With r²SCAN, we obtain for the Nb2RhAl3(10-10) surface (space group P6_3/mmc) (9.0 Å thick layer) a surface energy of 1.99 J/m². Calculations on the NiCu2Al2(010) surface (space group Cm) (3.5 Å thick layer) with PBEsol yield a surface energy of 1.83 J/m². With LDA, we obtain for the ZrBi(001) surface (space group P4/nmm) (12.6 Å thick layer) (remark: doubtful: it includes the strain energy of another functional's geometry) a surface energy of 0.41 J/m². Calculations on the Sc5Ru4In(110) surface (space group P4/mmm) (9.1 Å thick layer) with HSE06 (remark: doubtful: it includes the strain energy of another functional's geometry) yield a surface energy of 1.89 J/m².